Formula & Space group & System & Theory & Wavenumber of the lowest-lying optical phonon at the Brillouin zone centre (negative if imaginary) [cm-1] \\
\hline
Ti2CSn & No. 194 & keeping the Hf2CSn lattice & r2SCAN & 49.12 \\
PbTiO2Se & No. 123 & - & PBE & -393.6 \\
CdNiCl4 & No. 12 & uniaxial strain ε = -2.4% along [010] & rVV10 & 73.84 \\
Co4GeSi3 & No. 4 & - & SevenNet-l3i5 (machine-learned potential) & 109.6 \\